{"compound": "monoclinic IrK4S4", "space_group": "C2/m", "method": "HSE06", "remark": "not the ground state", "maximum spin magnetic moment on a single atom [μB]": 1.477}
{"compound": "monoclinic NbVO4", "space_group": "C2/c", "method": "r2SCAN", "maximum spin magnetic moment on a single atom [μB]": 1.766, "ΔE (vs. P-421m phase) [meV per atom]": 83.75}